Calculated properties

Crystal & Symmetry & Case & Method & Remark & Result \\
\hline
NaCuPO4 & P212121 & at 300 K & r²SCAN & - & κ_lat (a axis) 1.9 W m⁻¹ K⁻¹; lattice contribution to the b-axis thermal conductivity 1.2 W m⁻¹ K⁻¹; κ_L along c 1.8 W m⁻¹ K⁻¹ \\
L21 AlTiZr2 & - & - & r²SCAN & - & lattice vibrational free energy at 50 K 32 meV per atom; lattice vibrational free energy at 100 K 28 meV per atom; lattice vibrational free energy at 200 K 10 meV per atom; lattice vibrational free energy at 298 K -19 meV per atom; lattice vibrational free energy at 600 K -150 meV per atom; lattice vibrational free energy at 1000 K -383 meV per atom \\
alpha-GaGeTe & - & - & r²SCAN + SOC & The undoped crystal's own electrons and holes change the coefficient by 10 μV/K or more up to 10¹⁸ per cm³ at 600 K and up to 10¹⁹ at 900 K, and the second set's often at heavier doping and lower temperature too. Those values, of which some even have their sign reversed, hang on the gap, and on giving electrons and holes the same relaxation time. r2SCAN usually makes a gap too narrow. HSE06 gives these bands a gap of 0.80 eV & intrinsic σ/τ at 300 K 0.00017 ×10¹⁸ per Ω m s; intrinsic σ/τ at 600 K 0.055 ×10¹⁸ per Ω m s; intrinsic σ/τ at 900 K 0.48 ×10¹⁸ per Ω m s \\
L12 Ni3Si & - & - & r²SCAN & - & λ 0.13; proportion of the total e-ph coupling strength λ carried by the three lowest-lying branches 53 %; SC transition temperature (Tc) 0.00 K; T_c (anisotropic) 0.00 K; Sommerfeld constant γ including the electron-phonon factor (1 + λ) 6.2 mJ/(K² mol of formula units); D(E_F) including both spins 0.59 per eV per atom \\
hexagonal CuCaSb & P63/mmc, hexagonal & - & r²SCAN & - & dω_max/dP 5.5 cm-1/GPa; −∂ln ν/∂ln V for the topmost phonon mode 1.30; γ_min for phonon modes with ω ≥ 50 cm-1 -3.7; K 53 GPa \\
orthorhombic BeO2H2 & P212121, orthorhombic & - & r²SCAN & - & mean on-site force constant Φ_ii of Be 284 N/m; mean on-site force constant Φ_ii of O 448 N/m; mean on-site force constant Φ_ii of H 269 N/m \\
orthorhombic PdLi2O2 & Immm, orthorhombic & holes in the valence band & r²SCAN + SOC & - & thermopower S with 1e+18 carriers/cm³ at 600 K 820 μV K⁻¹; thermopower S with 1e+19 carriers/cm³ at 600 K 621 μV K⁻¹; thermopower S with 1e+20 carriers/cm³ at 600 K 423 μV K⁻¹; thermopower S with 1e+21 carriers/cm³ at 600 K 230 μV K⁻¹ \\
orthorhombic Ni3La2 & Cmce, orthorhombic & - & r²SCAN & - & highest phonon frequency ω_max 232 cm^-1 \\